Simulation summary

In experiments on Mo3Pt (A15, Pm-3n) at ambient pressure, the band gap is 0 eV (a metal, no gap). Calculations on A15 Mo3Pt (P = 20 GPa) with LDA (VWN) yield a calculated band gap of 0.00 eV.